Calculated properties

tetragonal intermetallic TaAu3 (P4/mmm) / DFT-HSE06 / heat of formation 0.0 eV per atom
hexagonal NaICl2 (P63/mmc) / r2SCAN+D4 (remark: doubtful: it includes the strain energy of another functional's geometry) / heat of formation -1.2 eV per atom
hexagonal intermetallic Zr3IrCu2Zn3 (P-62m) / DFT-PBEsol / heat of formation -0.4 eV per atom
tetragonal MgCdGe2As4 (I-4) / PET-OMat-S (machine-learned potential) / heat of formation -0.2 eV per atom
orthorhombic SrSn4SeS4 (Imm2) / DFT-PBEsol / heat of formation -0.8 eV per atom
rhombohedral BaCdO2 (barium cadmium oxide) (R-3m) / RPA@r2SCAN / heat of formation -2.0 eV per atom
rhombohedral In3Ga2As4Sb (R3m) / r2SCAN+rVV10 (remark: doubtful: it includes the strain energy of another functional's geometry) / heat of formation -0.3 eV per atom
triclinic SrCaCl2Br2 (P-1) / DFT-r2SCAN / heat of formation -2.6 eV per atom
Pt5InAl4 (P4/mmm) / r2SCAN+SOC / heat of formation -0.9 eV per atom
orthorhombic KTlSeS (Ima2) / MS-B86bl / heat of formation -0.6 eV per atom
tetragonal intermetallic Zr2GaBi3 (P-4m2) / DFT-HSE06 / heat of formation -0.4 eV per atom
trigonal SrGa2H2 (strontium gallium hydride) (P-3m1) / DFT-PBEsol / heat of formation -0.5 eV per atom
tetragonal In5P2As3 (I-4m2) / DFT-r2SCAN / heat of formation -0.4 eV per atom
rhombohedral LaSc3O6 (lanthanum scandium oxide) (R-3) / DFT-PBEsol / heat of formation -3.5 eV per atom
hexagonal WZrGe2 (tungsten zirconium germanide) (P-6m2) / optB88-vdW / heat of formation -0.1 eV per atom
inverse Heusler Fe2NiGa / r2SCAN-L / heat of formation -0.2 eV per atom
monoclinic MgLi2SnSe3Te (Cm) / DFT-PBEsol / heat of formation -0.8 eV per atom
rhombohedral Sc2SnS4 (scandium tin sulfide) (R-3m) / DFT (LDA) (remark: doubtful: it includes the strain energy of another functional's geometry) / heat of formation -1.0 eV per atom
GaAl4N2As3 (I-4m2) / LAK (remark: doubtful: it includes the strain energy of another functional's geometry) / heat of formation -0.6 eV per atom
cubic intermetallic MgYAg2 (Fm-3m) / DFT-HSE06 (remark: doubtful: it includes the strain energy of another functional's geometry) / heat of formation -0.3 eV per atom
trigonal MgZn7S8 (magnesium zinc sulfide) (P3m1) / SevenNet-l3i5 (machine-learned potential) / heat of formation -0.9 eV per atom
cubic Li7P (lithium phosphide) (Fm-3m) / BLYP / heat of formation -0.2 eV per atom
monoclinic Zn4S2SeTe (Pm) / PET-MAD-S 1.6+D3(BJ) (machine-learned potential) / heat of formation -0.8 eV per atom
orthorhombic intermetallic BaSrNi4 (Immm) / r2SCAN+rVV10 / heat of formation 0.1 eV per atom
monoclinic YInSc2Ga2N6 (Cm) / DFT-PBEsol / heat of formation -1.0 eV per atom
rhombohedral intermetallic SrYAl3Ga (R3m) / DFT (LDA) / heat of formation -0.4 eV per atom
Sr2PdPtO6 (P312) / rMS-RPBEl / heat of formation -1.4 eV per atom
hexagonal intermetallic AuPd (P-6m2) / PET-OMat-S (machine-learned potential) / heat of formation -0.1 eV per atom
rhombohedral Sc2SiGeS6 (R3) / optPBE-vdW / heat of formation -1.3 eV per atom
ScHfN (P-6m2) / DFT (LDA) / heat of formation -1.5 eV per atom
hexagonal intermetallic YAu (P63/mmc) / DFT-r2SCAN / heat of formation -0.8 eV per atom
GaY2Ag (Fm-3m) / PET-OMAD-S (machine-learned potential) / heat of formation -0.5 eV per atom